Calculated properties

| Formula | Symmetry | Method | Magnetic moment per atom [μB/atom] |
|---|---|---|---|
| Tc7Ni9 | I4/mmm | DFT (r2SCAN) | 0.34 |
| Ag₇Br₃Te₂ | Cmc2₁ | DFT (r2SCAN) | 0.00 |
| Cr3Si-type HgZr₃ | - | DFT (r2SCAN) | 0.00 |
| Ba4Hf3TiO12 | P4/mmm | DFT (r2SCAN) | 0.00 |
| EuGe2-type calcium disilicide | P3̄m1 | DFT (r2SCAN) | 0.00 |
| 2H-tantalum diselenide | P6₃/mmc | optB86b-vdW | 0.00 |
| Ag₂GaInS₄ | I4̄ | r2SCANh | 0.00 |
| GeSSe | P2₁/c | r2SCAN+rVV10 | 0.00 |